Simulation summary

At the SevenNet-0 (machine-learned potential) level, Ta3Ga (space group Pm-3n) (remark: without LO-TO splitting) shows a highest Γ-point phonon frequency of 206 cm⁻¹.

According to WC, CdZnLa2Cs2Te6 (space group Amm2) (remark: doubtful: it includes the strain energy of another functional's geometry) has a formation energy from the elements of -1.13 eV per atom.

According to vdW-DF-cx, CaSb2 (space group P21/m) has a volume per atom of 28.1 Å³/atom.

According to PBEsol, OsTaLiSi (space group F-43m) has a calculated direct gap Eg,dir of 1.718 eV.

At the PBEsol level, MoWNb (space group P3m1) shows an electronic DOS in a window of about ±0.2 eV centered on the Fermi energy of 0.491 states/eV per atom, a mean magnitude of the group velocity on the Fermi surface of 7.703 10⁵ m/s, a Drude ħω_p (rms average over x, y and z) of 7.888 eV, a Drude plasma frequency for light polarized in the basal plane of 7.856 eV, a ħω_p,c of 7.954 eV and a (ρλ)_avg over directions of 7.353 10⁻¹⁶ Ω m².

At the r2SCAN level, AlY2Si2 (space group C2/m) shows an a-axis length of 7.011 Å, a b-axis lattice constant of 8.756 Å, a c-axis length of 4.076 Å, a calculated density of 4.255 g/cm³, a mean NN distance of 2.682 Å and an average distance from Al to its 4 nearest neighbors of 2.625 Å.

According to SCAN, V3Mo2 (space group R-3m) (remark: doubtful: it includes the strain energy of another functional's geometry) has a formation energy from the elements of -0.14 eV per atom.

According to r2SCAN, SrCuO2 (space group P4/mmm) (on the lattice of CaCuO2) has a net spin moment of 0.00 μ_B/atom.

At the TM level, Sn2TiO6 (space group P-31m) shows a formation energy from the elements of -2.15 eV per atom.

At the LDA level, Rb2SrCd2O4 (space group C2/m) shows a formation energy from the elements of -1.75 eV per atom.

According to PET-OMat-S (machine-learned potential), WTi2C2 (space group R3m) has a bulk modulus of 227 GPa.

According to PBEsol, Sn2Pb2MgTe5 (space group Imm2) (remark: without LO-TO splitting) has a highest Γ-point phonon frequency of 184 cm⁻¹.

At the HSE06 level, SnCd4GeO8 (space group C2/m) (under biaxial strain of +1% in the (010) plane) (remark: without LO-TO splitting) shows a highest Γ-point phonon frequency of 640 cm⁻¹.

According to MEAM (force field), Fe2Mn3 (space group P4/mmm) (remark: without LO-TO splitting) has a highest Γ-point phonon frequency of 242 cm⁻¹.

According to MACE-MPA-0 (machine-learned potential), Sc3GeSe2 (space group Immm) (remark: without LO-TO splitting) has a highest Γ-point phonon frequency of 230 cm⁻¹.

At the mBEEF level, ZnCuRhMg (space group Pmmm) shows an electronic DOS in a window of about ±0.2 eV centered on the Fermi energy of 0.262 states/eV per atom and a mean magnitude of the group velocity on the Fermi surface of 7.057 10⁵ m/s.

According to r²SCAN+SOC, Ga2S2Te (space group Cc) (under uniaxial strain of -3% in the [100] direction) has a volume per atom of 25.6 Å³/atom.

According to r2SCAN, Rh2CdHg3 (space group Cmmm) (+1.5% uniaxial strain along [010]) has an a-axis length of 4.208 Å, a b-axis lattice constant of 13.07 Å, a c-axis length of 3.938 Å, a calculated density of 14.10 g/cm³, a mean NN distance of 2.842 Å and a shortest Cd nearest-neighbour distance of 2.882 Å.

According to HSE06, MoHfVC3 (space group P-3m1) has a calculated band gap Eg of 0.00 eV.

According to r²SCAN+rVV10, PbO (space group Pnma) (under biaxial strain of -2% in the (100) plane) has a lowest zone-centre optic mode frequency (negative when imaginary) of 16.17 cm⁻¹.

At the PBEsol+SOC level, Li3ScBi2 (space group P-3m1) (on the lattice of Li3TbBi2) shows an electronic DOS in a window of about ±0.2 eV centered on the Fermi energy of 0.232 states/eV per atom.

At the PBEsol level, MoRu3Al2 (space group P4/mmm) shows a lowest zone-centre optic mode frequency (negative when imaginary) of 121.3 cm⁻¹.

At the PBEsol level, InBaP (space group P3m1) shows an elastic constant C33 of 49.88 GPa, an elastic constant C44 of 29.69 GPa, a ν (Hill average) of 0.257, a speed of sound (longitudinal, polycrystalline) of 3.590 km/s, a S-wave velocity of the polycrystalline material of 2.054 km/s and a Debye temperature from elastic wave velocities of 218.4 K.

At the PBEsol level, Ba4S3Te (space group Pmmm) shows a calculated band gap Eg of 1.62 eV.

At the r²SCAN+D4 level, InB4P3As2 (space group Imm2) shows a formation energy from the elements of -0.13 eV per atom.

At the rev-vdW-DF2 level, ZnMg3Ge4As8 (space group P1) (remark: doubtful: it includes the strain energy of another functional's geometry) shows an excess enthalpy over a mechanical mixture of Pna21 ZnGeAs2 and Pna21 MgGeAs2 of 4.998 meV/atom.

At the r2SCAN level, CaYS2 (space group P63/mmc) shows a basal-plane ρe-ph at 300 K of 28.41 micro-ohm cm, an e-ph resistivity at 300 K (I ∥ c) of 29.41 micro-ohm cm, a λep of 0.347 and an electronic mean free path at T = 300 K of 6.970 nm.

At the rVV10 level, Pt2VS6 (space group C2/m) shows a lowest zone-centre optic mode frequency (negative when imaginary) of -150.3 cm⁻¹.

According to AM05, RuNiCuAl2 (space group I4mm) (+1.2% uniaxial strain along [110]) has an electronic DOS in a window of about ±0.2 eV centered on the Fermi energy of 0.448 states/eV per atom.

At the SevenNet-l3i5 (machine-learned potential) level, Sr2AgAuNi2Si4 (space group C222) (remark: without LO-TO splitting) shows a highest Γ-point phonon frequency of 324 cm⁻¹.

According to PBEsol+D3(BJ), Al3InN4 (space group Pm) has a calculated band gap Eg of 2.15 eV.

According to PBEsol, Al2In2P3As (space group R3m) (remark: without LO-TO splitting) has a highest Γ-point phonon frequency of 432 cm⁻¹.